Calculated properties

Within r2SCAN, an In atom (bonded to 5 O; 2.60 Å from the defect) at an O vacancy holding two H (charge +2; as one H on metal and a hydroxyl; the missing O was bonded to 4 In; nearest metals In at 2.1 Å, In at 2.3 Å, In at 2.3 Å, In at 2.7 Å and Zn at 3.7 Å) in amorphous oxide of In and Zn in the atomic ratio 2:1 (remark: such values missed their lab check, which had only other elements; a learned potential made the glass) is found to have a ¹¹⁵In quadrupolar coupling constant C_Q of 51 MHz and a η (EFG) of 0.36.
I replacing Sb in indium antimonide-I was studied in HSE06, where its nearest-neighbor I-In distance (charge state +2) equals 3.11 Å and its displacement of I from the lattice site in charge state +2 equals 0.05 Å.
Within ωB97X-D3(BJ), the gas-phase oxidative addition Mo(CH2CHCH2)Cp(CO) + CH4 → MoH(CH2CHCH2)(CH3)Cp(CO) (remark: the path may end in a higher isomer of the product) is found to have an interatomic distance of the former C–H bond in the product of 3.56 Å, a BO_Mayer(C–H) of the broken bond in the product of 0.00, a d(Mo–C) of the new bond in the product of 2.25 Å, a Mayer bond index for the Mo-C bond formed in the product of 0.96, a d(Mo–H) of the new bond in the product of 1.67 Å and a Mayer bond index for the Mo-H bond formed in the product of 0.74.
Within r2SCAN, an H atom (neighbours Zn at 1.69 Å (which has 3 O), Ga at 1.76 Å (4 O); nearest O at 2.56 and 2.65 Å) at an O vacancy holding one H (charge 0; as H on metal; the missing O was bonded to 1 In, 1 Ga and 1 Zn; nearest metals Ga at 1.9 Å, Zn at 2.0 Å, In at 2.1 Å, In at 3.2 Å and In at 3.2 Å) in amorphous indium gallium zinc oxide with an atomic ratio of In:Ga:Zn = 2:3:1 (remark: a learned potential made the glass; it may ionize in a larger cell; this form is never the stable one in HSE06) is found to have an atomic s spin population ρ_s in the PAW sphere of 0.016 electrons.
Within r²SCAN+rVV10//rev-vdW-DF2, the reaction AlH(hfac)* → Al(hfac)* + H* on Al/Cu-terminated η2-CuAl(001) (axes b < c < a) (hfac: hexafluoroacetylacetonate) (remark: this method puts whole depositions too far uphill) is found to have an energy of reaction with all species adsorbed separately of 0.76 eV.
A C atom (bonded to H and 2 C, and to Co of the surface; one of 2 alike) of intact adsorbed Mo(C6H6)2 on bare Co(0001) (coverage 1.19 per nm²) was studied in r²SCAN ΔSCF on r²SCAN+rVV10 geometries (remark: its lab check passed, but had no case like this; partly dissociated, with a bond stretched by over 18%), where its C 1s core-level binding energy relative to E_F (calibrated against one experimental peak) equals 283.72 eV.
Within r²SCAN with half a core hole, an O atom (neighbours Ga at 1.81 Å (which has 4 O), Zn at 1.94 Å (4 O), In at 2.01 Å (5 O)) in amorphous In-Ga-Zn oxide (In:Ga:Zn = 1:4:1) (defect-free, quenched sample 3, 1 eV broadening, energy scale calibrated to ZnO's measured peak) (remark: not checked against measurements; a learned potential made the glass) is found to have an O K-edge absorption cross section at the 1st of 2 peaks of 0.98 Mb and a σ_abs at O K-edge peak 2 of 2 of 0.90 Mb.
Off-center substitutional B at the Mo site in tetragonal molybdenum disilicide (No. 139) was studied in PBEsol (remark: not checked against measurements; only metastable, as the same atoms are lower as a pair), where its formation energy relative to the most stable B site in the extreme Si-rich limit, where a native defect has zero formation energy equals 0.55 eV.
the precursor complex for the gas-phase Ta(CH3)3Cl2 + GeH2 → Ta(GeH2Cl)(CH3)3Cl insertion (spin singlet) was studied in r²SCAN-D4//ωB97X-D3(BJ) (remark: not checked against measurements), where its enthalpy minus the summed enthalpies of the isolated reactants, all at 298 K equals -115.3 kJ mol⁻¹.
the dissociation of adsorbed AlH(CH3)2 into adsorbed AlH(CH3) and CH3 on Al-terminated Al3Ta(110) with 5.7 preadsorbed I atoms per nm² (cell cross-section 1.4 nm^2) was studied in harmonic transition-state theory on rev-vdW-DF2 (remark: this method missed its lab check on clean surfaces' barriers; the layer rearranges into a higher form than its reference, and a lower one may exist; an adsorbed state may be short-lived; only an estimate, as no saddle converged; further bonds break past the saddle), where its 300 °C reverse rate constant per site at unit coverages, log10(k/s⁻¹) equals 11.5.
A Ga atom (bonded to 4 O at 1.81 to 1.97 Å; 2.7 Å from the defect's centre; 3.0 Å into the amorphous InGaZnO4 from the interface) at an O vacancy with added Cl (charge +1; 2.5 Å into the amorphous InGaZnO4 from the interface) in a stack of amorphous SiO2 on amorphous InGaZnO4 was studied in PBEsol ΔSCF on HSE06 geometries (remark: atoms' shifts narrowly missed their lab check; one small model of the interface; includes a wider rearrangement of the stack), where its Ga 2p binding energy shift relative to the average inside the defect-free amorphous InGaZnO4 equals 0.27 eV, its Ga 2p initial-state shift with respect to the average binding energy in the interior of the amorphous InGaZnO4 without the defect equals 0.30 eV and its final-state contribution to the Ga 2p core-level shift relative to the mean line inside defect-free amorphous InGaZnO4 equals -0.03 eV.
An In atom (bonded to 5 O at 2.04 to 2.30 Å) in amorphous In-Ga-Zn oxide (In:Ga:Zn = 1:1:4) (defect-free, quenched sample 5) was studied in LAK on r²SCAN geometries (remark: such values missed their lab check, which had only other elements; a learned potential made the glass), where its ¹¹⁵In quadrupolar coupling constant C_Q equals -79 MHz.
An interstitial Mg atom in monoclinic hafnium oxide (q = +2) was studied in PBEsol, where its on-site IFC of Mg (softest axis) equals 5.6 eV/Å², its intermediate principal value of the onsite force-constant tensor Φ_ii of the magnesium atom equals 19.3 eV/Å² and its on-site force constant of Mg along the stiffest direction equals 27.4 eV/Å².
Within PBEsol ΔSCF on r²SCAN+rVV10 geometries, an N atom (bonded to 2 C and Si; one of 3 alike) of intact adsorbed SiH(NMe2)3 on clean (001) face of TiSi2 in the C54 structure (coverage 0.64 × 10¹⁴ cm⁻²) (remark: its lab check passed, but had no case like this; the thin slab distorts; the surface is metastable, as it has a lower form; the hole is probably overscreened in this small cell) is found to have a N 1s core-level binding energy relative to E_F (calibrated against one experimental peak) of 399.48 eV.
the reaction HfHCpCl2* → HfHCpCl* + Cl* on Hf/N-terminated HfN(100) was studied in harmonic transition-state theory on optB88-vdW//rev-vdW-DF2 (remark: the same calculation in rev-vdW-DF2 missed its lab check on barriers), where its log10(k_f/s⁻¹) at 200 °C equals 9.1, its log10(k_f/s⁻¹) at 300 °C equals 9.7, its log10(k_f/s⁻¹) at 400 °C equals 10.1 and its 300 °C reverse rate constant per site at unit coverages, log10(k/s⁻¹) equals 10.0.
Within optB88-vdW//rev-vdW-DF2, the reaction Rh(CH2CHCH2)3* → Rh(CH2CHCH2)2(CH2CHCH)* + H* on Rh(111) precovered with 10.2 O per nm² (1.57 nm² cell) (remark: the same calculation in rev-vdW-DF2 missed its lab check on clean surfaces' barriers; any barrier to entering the layer is left out) is found to have an apparent activation energy relative to the gas-phase reactant of -0.80 eV.
Within DD-PBE0 on HSE06 geometries, Tc replacing Ti in rutile titanium dioxide (charge 0, spin 3/2, about D2h symmetry, nucleus: Tc with 6 O at 1.99 to 2.00 Å, part of the defect and with the most spin) is found to have a Voronoi spin population of the atom of 2.252 electrons.
Within r²SCAN on r²SCAN+rVV10 geometries, a surface Si atom (bonded to H and 3 O; 1.4 Å below the adsorbate-free surface's top heavy atom) beside reacted SiH3(NMe2) (split into C2H8NSi (on O) and H (on Si)) on dehydrated amorphous SiO2 surface exposing strained silicon atoms and bearing 1.4 free OH groups per square nanometer (coverage 0.69 × 10¹⁴ cm⁻²) (remark: one small patch, and a learned potential made the glass; the surface is metastable, as it has a lower form; other products may be lower) is found to have a ground-state Bader charge of Si of 3.10 e and a Bader charge of Si with the core hole (hole charge included) of 3.07 e.
Within ωB97X-D3(BJ), the reaction Ni(acac)2 + HCOOH → Ni(HCOO)(acac) + Hacac in the gas phase (Hacac: acetylacetone (enol), acac: acetylacetonate) (remark: a ground state's spin is unsure) is found to have a R_Ni–O (reacting bond in reactant 1) of 1.93 Å, a Mayer bond order of the reacting Ni-O bond in the first reactant of 1.03 and a Hirshfeld atomic charge on nickel in reactant 1 of 0.42 e.
Be on B's site next to Si on B's site in BN (F-43m) (charge 0, atom: N with 2 B at 1.53 Å, 1 Si at 1.65 Å and 1 Be at 1.66 Å, 1.7 Å from the defect) was studied in HSE06 ΔSCF on r²SCAN geometries (remark: such values missed their lab check), where its N 1s core-level binding energy shift from the defect-free crystal equals -0.54 eV.
the reaction CH3NH2* → CH3* + NH2* on Al-terminated D023-ZrAl3(110) was studied in RPBE//rev-vdW-DF2 (remark: not checked against measurements), where its energy of reaction with all species adsorbed separately equals -1.10 eV.
The reaction 2 As (top layer) → As2(g) + a dimer vacancy (desorption of a group V dimer) at the two atoms of one dimer (bare As and bare As) on clean strained-Si (001) surface (2×1, −3.0% in-plane strain) (periodic surface cell, 2.22 nm²) was studied in RPBE//r²SCAN+rVV10 (remark: not checked against measurements), where its ΔE_rxn (separated products) equals 3.36 eV.
Within rev-vdW-DF2, the reaction H2* + I* → HI* + H* on Mo(110) precovered with 6.2 I per nm² (1.12 nm² cell) (remark: not checked against measurements) is found to have an energy of reaction with all species adsorbed separately of 1.10 eV.
Pca2₁ ZrO2 with Al on 6.25% and Ta on 6.25% of the cation sites ((001) film, 0% biaxial strain, Zr28Al2Ta2O64 SQS cell, homogeneous polarization switching via the tetragonal phase) was studied in PBEsol (remark: the same calculation in r2SCAN+rVV10 missed its lab check; real films switch at far lower fields), where its intrinsic switching field from the maximum slope of the energy path, forward equals 7.5 MV/cm and its intrinsic coercive field for backward switching, from the steepest slope of the energy path equals 8.1 MV/cm.